SCAN run on BAl₂P₂As in Imm2, No. 44, (100) surface, t_film = 9.2 Å finished: ionization energy = 5.74 eV